Computed values

The Vac<sub>Fe</sub><sup>0</sup> defect in Sr<sub>3</sub>ZrFe<sub>2</sub>O<sub>9</sub> in P-3m1 (45-atom simulation cell) was studied in HSE06, where its density of states within about 0.4 eV of the Fermi level equals 0.074 states/eV per atom, its spin polarisation near the Fermi level equals 94.72 %, its net spin moment of the cell equals 16 μB and its largest spin moment on one atom equals 3.132 μB.
Within r²SCAN, the Sc<sub>Ru</sub><sup>0</sup> defect in Sc<sub>3</sub>Ru<sub>3</sub>Ge<sub>2</sub>Si in P-62m (27-atom simulation cell) is found to have a density of states within about 0.4 eV of the Fermi level of 0.372 states/eV per atom.